DFT results

crystal; space group; system; method; result
gallium nitride (GaN); -; Mn-on-Ga substitution adjacent to an As-on-N substitution, charge 0, spin 2, about C3v symmetry, nucleus: Ga with 4 N at 1.92 to 1.96 Å, 3.26 Å from the atom with the most spin, mean of 6 alike; DD-PBE0 on HSE06 geometries; "⁶⁹Ga quadrupolar coupling constant CQ -8.48 MHz; net unpaired spin inside the atomic Voronoi polyhedron 0.010 electrons"
β-Ga2O3; C2/m; Os on Ga's site, charge +2, spin 3/2, on the Ga site with 6 O at a mean 2.00 Å, about Cs symmetry, nucleus: Ga with 4 O at 1.82 to 1.92 Å, 3.39 Å from the atom with the most spin; r2SCAN on HSE06 geometries; "⁶⁹Ga quadrupolar coupling constant CQ 25.9 MHz; net unpaired spin inside the atomic Voronoi polyhedron 0.006 electrons"
IGZO (InGaZnO4); P2/m; Mg-on-Zn substitution adjacent to a Li-on-Zn substitution, Ga and Zn ordered in rows, charge +1, spin 1, about Cs symmetry, nucleus: Ga with 4 O at 1.84 to 1.87 Å, 2.67 Å from the atom with the most spin, mean of 2 alike; HSE; "⁶⁹Ga quadrupolar coupling constant CQ 10.5 MHz; EFG asymmetry parameter η 0.13; net unpaired spin inside the atomic Voronoi polyhedron -0.004 electrons; spin-up minus spin-down s occupation in the atom's PAW sphere -0.002 electrons; p-orbital spin population in the atom's PAW sphere -0.004 electrons; d-orbital spin population in the atom's PAW sphere 0.001 electrons"